Calculated properties

compound & space group & case & functional & remark & result \\
\hline
Si$_{4}$O$_{5}$N$_{2}$ on (001) silicon & - & Si atom (bonded to 1 O at 1.68 Å and 3 Si at 2.32 to 2.36 Å; bonded to the added O; 1.0 Å into the Si from the interface) at a Si dangling bond (backed by three Si, a centre of the Pb family) with added OH (charge 0; 0.7 Å into the Si from the interface) in a stack & r2SCAN ΔSCF on HSE06 geometries & atoms' shifts narrowly missed their lab check; one small model of the interface; the frozen core made Si's shifts 12% too large in test molecules & Si 2p binding energy shift with respect to the same atom without the defect 0.67 eV \\
SiO$_{2}$-covered 4H-SiC(11$\bar{2}$0) & - & Si atom (bonded to 2 O at 1.62 to 1.74 Å and 2 C at 1.86 to 1.88 Å; 1.9 Å from the defect's centre; 0.7 Å into the 4H-SiC from the interface) at a C vacancy (charge 0; 0.8 Å into the 4H-SiC from the interface) in a stack & r2SCAN ΔSCF on HSE06 geometries & atoms' shifts narrowly missed their lab check; one small model of the interface; atoms move off their sites; the frozen core made Si's shifts 12% too large in test molecules & Si 2p binding energy shift with respect to the same atom without the defect 0.94 eV \\
SiO$_{2}$/Si(001) structure after nitridation & - & Si atom (bonded to 1 O at 1.64 Å and 3 Si at 2.35 to 2.41 Å; bonded to the added O; 1.3 Å into the Si from the interface) at a Si dangling bond (backed by three Si) with added OH (charge 0; 0.1 Å into the Si from the interface) in a stack & PBEsol ΔSCF on HSE06 geometries & atoms' shifts narrowly missed their lab check; one small model of the interface; the frozen core made Si's shifts 12% too large in test molecules & Si 2p binding energy minus its mean over interior atoms of the silicon without the defect 0.68 eV; ΔE$_{init}$(Si 2p) relative to the mean binding energy inside the defect-free Si 0.32 eV; Si 2p BE shift due to core-hole screening, relative to the mean line inside the Si in the absence of the defect 0.36 eV \\
SiO$_{2}$ on the polar planes of GaN & - & Si atom (bonded to 3 O at 1.62 to 1.65 Å and 1 Ga at 2.49 Å; 2.9 Å from the defect's centre; 1.7 Å into the amorphous SiO2 from the interface at the Ga face (0001) of GaN) at an O vacancy with added H (charge -1; 0.9 Å into the amorphous SiO2 from the interface at the Ga face (0001) of GaN) in a stack & HSE06 ΔSCF & atoms' shifts narrowly missed their lab check; one small model of the interface; atoms move off their sites; the frozen core made Si's shifts 12% too large in test molecules & Si 2p binding energy shift with respect to the same atom without the defect -1.36 eV \\
Si$_{3}$N$_{4}$ on the polar planes of Al$_{0.25}$Ga$_{0.75}$N & - & Si atom (bonded to 3 N at 1.73 to 1.78 Å and 1 Si at 2.44 Å; 1.4 Å from the defect's centre; 4.8 Å into the amorphous Si3N4 from the interface at the N face (000-1) of Al0.25Ga0.75N) at an N vacancy (charge +1; 5.3 Å into the amorphous Si3N4 from the interface at the N face (000-1) of Al0.25Ga0.75N) in a stack & r2SCAN ΔSCF on HSE06 geometries & atoms' shifts narrowly missed their lab check; one small model of the interface; includes a wider rearrangement of the stack; the frozen core made Si's shifts 12% too large in test molecules & Si 2p binding energy shift with respect to the same atom without the defect -0.41 eV \\
a-SiO$_{2}$-coated a-InGaZnO$_{4}$ (model structure 2) & - & Si atom (bonded to 3 O at 1.61 to 1.62 Å and 1 N at 1.71 Å; bonded to the added N; 3.3 Å into the amorphous SiO2 from the interface) at an O vacancy with added N (charge 0; spin moment 1 μB; 1.8 Å into the amorphous SiO2 from the interface) in a stack & HSE06 ΔSCF & atoms' shifts narrowly missed their lab check; one small model of the interface; the mean of any spin-split line; the frozen core made Si's shifts 12% too large in test molecules & Si 2p XPS peak shift toward higher binding energy from the average position inside the amorphous SiO$_{2}$ before the defect is introduced -1.20 eV \\
diamond cubic Si & Fd-3m & Bi on Si's site next to Se on Si's site, charge +1, atom: Si with 3 Si at 2.35 Å and 1 Se at 2.41 Å, 2.4 Å from the defect & r2SCAN ΔSCF & such values missed their lab check; one k-point can split like atoms by about 0.3 eV; the frozen core may make Si's shifts 10 to 20% too large & Si 2p binding energy shift with respect to the pristine bulk 0.98 eV; Si 2p BE shift due to initial-state effects, relative to the perfect lattice 1.06 eV; core-hole screening component of the silicon 2p XPS chemical shift vs. the defect-free crystal -0.08 eV \\
Si$_{3}$N$_{4}$ with an overlayer of SiO$_{2}$ & - & Si atom (bonded to 4 O at 1.58 to 1.80 Å; 2.7 Å from the defect's centre; 3.3 Å into the amorphous SiO2 from the interface) at an O vacancy (charge +2; 5.2 Å into the amorphous SiO2 from the interface) in a stack & r2SCAN ΔSCF on HSE06 geometries & atoms' shifts narrowly missed their lab check; one small model of the interface; the frozen core made Si's shifts 12% too large in test molecules; not converged with the cell's size & Si 2p binding energy shift with respect to the same atom without the defect 1.75 eV \\
Si$_{3}$N$_{4}$ on (001) silicon & - & Si atom (bonded to 1 N at 1.78 Å and 3 Si at 2.36 to 2.55 Å; 2.5 Å from the defect's centre; 1.5 Å into the Si from the interface) at a Si vacancy (charge -1; spin moment 1 μB; 3.8 Å into the Si from the interface) in a stack & HSE06 ΔSCF & atoms' shifts narrowly missed their lab check; one small model of the interface; the mean of any spin-split line; atoms move off their sites; the frozen core made Si's shifts 12% too large in test molecules & Si 2p binding energy minus its mean over interior atoms of the silicon without the defect 0.17 eV \\
monoclinic ZrO2 & P21/c & Nb on Zr's site next to Si on Zr's site, charge +1, atom: Si with 4 O at 1.64 to 1.71 Å, part of the defect & HSE06 ΔSCF on r2SCAN geometries & such values missed their lab check; the frozen core may make Si's shifts 10 to 20% too large & Si 2p BE shift referenced to the silicon-on-zirconium defect with charge 0 0.01 eV \\
orthorhombic Hf0.5Zr0.5O2(100) on amorphous SiO2 & - & Si atom (bonded to 4 O at 1.58 to 1.69 Å; 2.6 Å from the defect's centre; 0.9 Å into the amorphous SiO2 from the interface) at an O vacancy (charge +2; 0.4 Å into the orthorhombic Hf0.5Zr0.5O2 from the interface) in a stack & r2SCAN ΔSCF on HSE06 geometries & atoms' shifts narrowly missed their lab check; one small model of the interface; the alloy is an ordered stand-in; the frozen core made Si's shifts 12% too large in test molecules & Si 2p binding energy shift with respect to the same atom without the defect 0.79 eV \\
4H-SiC & - & F-Ge pair ($\mathrm{F_{C}}$–$\mathrm{Ge_{Si}}$), 4H polytype, charge -1, on the C site with 4 Si at 1.88 to 1.90 Å and the Si site with 4 C at 1.88 to 1.89 Å, atom: Si with 3 C at 1.85 Å and 3 Si at 2.50 to 2.52 Å, 2.5 Å from the defect & HSE06 ΔSCF on r2SCAN geometries & such values missed their lab check; the frozen core may make Si's shifts 10 to 20% too large & Si 2p core-level shift relative to the same site in the perfect crystal -1.58 eV; Si 2p BE shift referenced to the mean over Si sites in the pristine host -1.56 eV \\